Calculated properties

| formula | symmetry | theory | shear modulus G [GPa] | Young's modulus E [GPa] |
|---|---|---|---|---|
| NiAs-type IrSn | P63/mmc | r2SCAN meta-GGA | 63 | 169 |
| Sc₃Bi₂Se | P3̄m1 | r2SCAN meta-GGA | 42 | 104 |
| Ca3AgAl3Ge2 | P-62m | r2SCAN meta-GGA | 52 | 123 |
| Sr₂In₂S₅ | P3̄m1 | r2SCAN+rVV10 | 16 | 42 |
| Ca3WO6 | P21/c | r2SCAN+rVV10 | 71 | 182 |
| clinoenstatite-type MgGeO₃ | - | r2SCAN meta-GGA | 74 | 186 |
| angelellite (Fe₄O₃(AsO₄)₂) | - | r2SCAN+U | 66 | 169 |
| SrAg₄Ge₂ | Cmmm | r2SCAN meta-GGA | 30 | 79 |
| ScTe | P63/mmc | r2SCAN+rVV10 | 35 | 91 |
| Ti₄Ge₃Si | P2₁/m | r2SCAN meta-GGA | 85 | 211 |
| Fe₄Ge₃As | Pm | r2SCAN meta-GGA | 70 | 177 |
| Ba₄VN₄ | P1̄ | r2SCAN+rVV10 | 17 | 44 |
| CaYAlSiO₆ | Pc | r2SCAN meta-GGA | 130 | 324 |
| ScCrO3 | R3c | r2SCAN+U | 98 | 254 |
| Ca₄MgPb₃ | I4/mcm | r2SCAN meta-GGA | 17 | 43 |
| Ba₄Nb₂₅O₄₀ | P2/m | r2SCAN meta-GGA | 87 | 226 |
| V₆FeGe | Pm3̄ | r2SCAN meta-GGA | 95 | 243 |
| TmZr₅ | P6̄2m | r2SCAN meta-GGA | 45 | 114 |
| K₂Nb₅O₉ | P4/mmm | r2SCAN meta-GGA | 109 | 277 |
| CaNb₂N₃ | P6₃/mcm | r2SCAN meta-GGA | 171 | 418 |
| Y₅AlTe₄ | I4/m | r2SCAN meta-GGA | 35 | 88 |
| CaLaGe₃ | Cmcm | r2SCAN meta-GGA | 27 | 70 |
| Y₃S₄ | Cmmm | r2SCAN meta-GGA | 45 | 110 |
| Y2GeBr2 | R-3m | r2SCAN+D4 | 16 | 39 |